DFT results

crystal; symmetry; case; functional; result
Mn5B3; I4/mcm; (001) surface; RPBE; "adsorption energy of H by RPBE -0.62 eV; adsorption energy of OH by RPBE -0.95 eV; adsorption energy of H less that of OH by RPBE 0.33 eV"
YPd5P; P4/mmm; -; r²SCAN; "density 9.53 g/cm³; energy above competing phases 11 meV/atom; cohesive energy 4.78 eV/atom; states at Fermi level 0.32 per eV per atom"
Th2Co2In; P4/mbm; -; r2SCAN+rVV10; magnetic moment 0.00 μB per atom
Ca2In2O5; Pnma; -; DD-r2SCANH with spin-orbit coupling; excess of the least direct gap over the band gap by DD-r2SCANH 0.00 eV